Formula; Case; Theory; Remark; Thermochemical threshold E_th(0 K) [eV]
gas-phase dipolar dissociation e⁻ + BiBr → Bi⁺ + Br⁻ + e⁻; -; r²SCAN-D4//ωB97X-D3(BJ); "not checked against measurements; an atom's spin-orbit lowering may be too small"; 6.90
gas-phase dissociative electron attachment e⁻ + Te(tBu)F → TeF + tBu⁻; -; r²SCAN-D4//ωB97X-D3(BJ); not checked against measurements; 2.12
the gas-phase dissociative electron attachment e⁻ + TaF3(NH2) → TaF2(NH2) + F⁻; -; ωB97M-V//ωB97X-D3(BJ); not checked against measurements; 2.39
electron attachment to an isolated InCl(OH)2 molecule with dissociation into neutral InCl(OH) and the OH⁻ anion; -; PBE0-D3(BJ)//ωB97X-D3(BJ); not checked against measurements; 1.76
the gas-phase ion-pair formation e⁻ + CH4 → CH3⁺ + H⁻ + e⁻; -; ωB97M-V//ωB97X-D3(BJ); not checked against measurements; 13.43
dissociative ionization of gaseous FeCl2(CO)4 to FeCl2(CO)3⁺ + CO + 2e⁻ by electron impact; -; B2GP-PLYP-D3(BJ)//ωB97X-D3(BJ); "not checked against measurements; a ground state's spin is unsure"; 9.52
gas-phase dissociative electron attachment e⁻ + Ru(PhEt)(C4H6) → Ru(C4H6)⁻ + PhEt; PhEt: ethylbenzene, ligand: butadiene; PBE0-D3(BJ)//ωB97X-D3(BJ); not checked against measurements; 2.70
gas-phase dissociative ionization e⁻ + BMe2(NHMe) → BMe2 + NHMe⁺ (rearranged) + 2 e⁻; -; PBE0-D3(BJ)//ωB97X-D3(BJ); not checked against measurements; 11.50